First-principles data

crystal  symmetry  system  functional  remark  result
excess Ir atom dissolved in P-doped SiO2 glass with P:Si of 1:8  -  mean of per-cell minimum-energy sites  r²SCAN+rVV10 on r²SCAN geometries  not checked against measurements; the glass is a bond-switching model  (+/2+) charge transition level above the VBM 1.37 eV; (0/+) charge transition level above the VBM 1.86 eV; (-/0) charge transition level above the VBM 4.18 eV
In3AlAs4  P-43m  Al-site Li (Li_Al), atomically ordered alloy  HSE06  spin-orbit coupling matters here, and is left out; not converged with the cell's size  (2-/-) charge transition level above the VBM 0.18 eV; (2-/-) charge transition level below the CBM 0.86 eV
monoclinic HfO2  -  Hf-site Lu adjacent to Hf-site Lu (Lu_Hf–Lu_Hf), spin-polarized, total moment 1 μB at charge state -1 and 0 μB at charge state -2, not the lowest-energy structure but a metastable one at charge state -2  r²SCAN  one charge is never the lowest (negative U); the pair isn't bound at some charges; this method missed its lab check  (2-/-) charge transition level above the VBM 0.35 eV; (2-/-) charge transition level below the CBM 4.24 eV
rock-salt PbSe  Fm-3m  Li on Pb's site  HSE06 + a hydrogenic model with r²SCAN's band mass  spin-orbit coupling matters here, and is left out; this method missed its lab check  (-/0) charge transition level above the VBM 0.00 eV; (-/0) charge transition level below the CBM 0.72 eV